Calculated properties

Compound & System & Functional & Remark & Length of the new Mo-H bond in the product [Å] \\
\hline
amorphous Si3N4 surface with 4.3 NH2 and 4.3 NH groups per nm² after MoF6 reacts with N-H* to form N-MoF5* and release HF & reaction MoF5* + H2 → MoHF4* + HF, surface cell area 1.16 nm² & r2SCAN+rVV10 & its edge-sharing tetrahedra may be unusually reactive; one patch of a glass that a learned potential made; the precursor's own reaction is doubtful; the slab has a lower form & 1.67 \\
amorphous Al2O3 with 7.2 OH per nm², carrying the product of Mo(cht)(CO)3 → Mo(cht)(CO)2* + CO & reaction Mo(cht)(CO)2* + H2 → Mo(cht)(CO)(H2)* + CO, surface cell area 1.11 nm² & r2SCAN+rVV10 & one patch of a glass that a learned potential made; the slab has a lower form & 1.85 \\